Simulation summary

Task: estimate the rev-vdW-DF2//r2SCAN+rVV10 result for the reaction O-H* + SiMe3(OMe) → O-SiMe2(OMe)* + CH4 (first ligand exchange) on α-cristobalite SiO2(101) with 4.9 single Si-OH groups per nm² (1.63 nm² cell) (remark: r2SCAN+rVV10 missed its lab check on barriers).
Answer: activation energy with respect to the adsorbed reactant 1.91 eV, transition state energy with respect to the isolated reactants 1.16 eV and E_b,rev referenced to the adsorbed products 3.08 eV

Q: What does scalar-relativistic CCSD(T) give for an isolated system of one neutral copper atom and one neutral yttrium atom (lowest electronic state found, head-on collision, by centre-of-mass energy) (remark: not checked against measurements; less sure, as one determinant describes the pair poorly)?
A: The apsis of the collision at 3 eV is 1.763 Å, the apsis of the collision at 10 eV is 1.526 Å, the apsis of the collision at 30 eV is 1.288 Å, the apsis of the collision at 100 eV is 1.027 Å and the apsis of the collision at 300 eV is 0.807 Å.

Q: What does RPBE + harmonic transition-state theory on rescaled rev-vdW-DF2 geometries and vibrations give for H out-diffusion at the Al/Rh-terminated RhAl(110) surface (1.3 H atoms/nm², from its most stable site up to 2.15 Å deep to that on the surface, no tunneling) (remark: not checked against measurements)?
A: The decadic logarithm of the 200 °C rate coefficient in s⁻¹ is 13.0, the decadic logarithm of the 300 °C rate coefficient in s⁻¹ is 13.1 and the decadic logarithm of the 400 °C rate coefficient in s⁻¹ is 13.1.

Q: What does r2SCAN with a full core hole give for an O atom (neighbours Zn at 1.91 Å (which has 3 O), Zn at 1.96 Å (5 O), In at 2.08 Å (4 O); 2.77 Å from the defect) at an O vacancy (charge 0; the missing O was bonded to 1 In, 1 Ga and 2 Zn; nearest metals Ga at 1.7 Å, Zn at 1.7 Å, Zn at 1.9 Å, In at 2.8 Å and Ga at 3.5 Å) in amorphous In-Ga-Zn oxide (In:Ga:Zn = 1:3:6) (1 eV broadening, energy scale calibrated to ZnO's measured peak) (remark: not checked against measurements; a learned potential made the glass)?
A: The O K-edge σ_abs at peak 1 of 3 is 0.90 Mb, the σ_peak (O K-edge, 2nd of 3 peaks) is 0.44 Mb and the O K-edge XAS peak height (absolute cross section, 3rd of 3 peaks) is 0.45 Mb.

Task: estimate the RPA+rSE@PBEsol//r2SCAN+rVV10 result for the H2S/β-Si3N4(10-10) adsorption system, bare surface (coverage 0.76 per nm², intact) (remark: not checked against measurements).
Answer: E_slab+ads − E_slab − E_ads,free -1.06 eV

Q: What does rev-vdW-DF2 give for the reaction BC* → B* + C* on Si-terminated C54-TiSi2(111) (remark: this method missed its lab check; the saddle has no imaginary mode on a rigid slab; the surface itself rearranges)?
A: The E_a from the adsorbed reactant is 1.68 eV.

Q: What does CCSD(T)//ωB97X-D3(BJ) give for gaseous AlMePh (name: methyl(phenyl)aluminium) (remark: not checked against measurements)?
A: The IE_v is 6.96 eV, the AIE is 6.11 eV, the E(neutral) − E(anion) with both at the neutral equilibrium geometry is 0.87 eV, the adiabatic electron affinity E_ea is 1.23 eV and the anion VDE is 1.50 eV.

Task: estimate the r2SCAN+rVV10 result for SiF4 adsorbate on the clean (110) surface of molybdenum (coverage 0.89 per nm², intact) (remark: at best metastable, as a reacted form is lower in r2SCAN+rVV10).
Answer: net charge of the adsorbed species by Bader partitioning -1.03 e and work function shift upon adsorption 0.41 eV

Task: estimate the ωB97M-V//ωB97X-D3(BJ) result for gaseous NH2CH2CH2 (remark: not checked against measurements).
Answer: adiabatic electron affinity E_ea 0.25 eV

Q: What does r2SCAN meta-GGA give for Mg-W co-doped wurtzite GaN with 6.25% Mg and 2.08% W on the cation sites (stress-free, one quasi-random Ga44Mg3WN48 cell, single domain) (remark: the same calculation in r2SCAN+rVV10 missed its lab check)?
A: The piezoelectric coefficient d33 is 3.0 pm/V, the piezoelectric coefficient d31 is -1.5 pm/V, the piezoelectric coefficient d15 is -2.9 pm/V and the d33,f (clamped film, along c) is 2.18 pm/V.

Q: What does LAK give for an O vacancy in a stack of orthorhombic Hf0.5Zr0.5O2 between TiN(111) electrodes (6.8 Å from the electrode's outer plane at interface 1, in the orthorhombic Hf0.5Zr0.5O2, at a site bonded to 1 Hf + 2 Zr, 6.3×10¹³ per cm²) (remark: one site in one model)?
A: The number of electrons transferred from the defect to the electrode (Bader) is 0.00.

Q: What does r2SCAN-D4//PBE0-D3(BJ) give for the gas-phase reaction GaH2(OMe) → GaH3 + HCHO (remark: not checked against measurements; the saddle lies below the separated products)?
A: The one-step enthalpic barrier at 298 K is 133.0 kJ mol⁻¹.